DFT results

HSEsol gives SrCu₂GeS₄ [P3₂21, no. 154] (ε_[112̄0] = +4.5%, uniaxial) a calculated minimum direct energy gap of 2.287 eV.
When unstrained MgCu2SiS4 (orthorhombic, Pmn21) is measured, the band gap is 3.2 eV. CAM-B3LYP predicts that MgCu₂SiS₄ [Pmn2₁, no. 31] (+0.75% isotropic strain within the (100) plane) has a calculated minimum direct energy gap of 6.041 eV.
DFT-HSE06 gives CdZrN₂ [I4₁/amd, no. 141] (lattice parameters set to MgZrN₂ values) a calculated minimum direct energy gap of 2.834 eV and a hole eff. mass (directional harmonic avg.) of 0.458 m_e.
DFT-r2SCAN gives ScPbIO₆ [P312, no. 149] (remark: doubtful: two programs disagree under PBEsol) a calculated minimum direct energy gap of 2.436 eV.
HSEsol predicts that Mg2Cd3ZnS6 [P2/m] has a calculated minimum direct energy gap of 1.858 eV.
GW (G0W0@r2SCAN) predicts that CSe₂ [P4₂/mnm, no. 136] has a calculated minimum direct energy gap of 4.210 eV.
r2SCAN+D3(BJ) gives Ga7AlTeSe7 [P3m1] (+1% uniaxial strain along [1-100]) a calculated minimum direct energy gap of 1.024 eV.
r2SCANh predicts that Cd₄MgSTe₄ [Cm, no. 8] has a calculated minimum direct energy gap of 1.797 eV.
HSE06+D3 gives GeH₃F [P2₁/c, no. 14] a calculated minimum direct energy gap of 7.126 eV and a hole eff. mass (directional harmonic avg.) of 2.939 m_e.
DFT-HSE06 gives Ca₂Se₃ [P1̄, no. 2] (lattice parameters set to Ba₂Se₃ values) a calculated minimum direct energy gap of 1.956 eV.
DFT-PBEsol gives Mg₂HgZnSe₃S [Cm, no. 8] (external pressure of 4.5 GPa) a calculated minimum direct energy gap of 1.413 eV.
HSE06+D3(BJ) predicts that TaOI3 [C2/m] has a calculated minimum direct energy gap of 1.831 eV.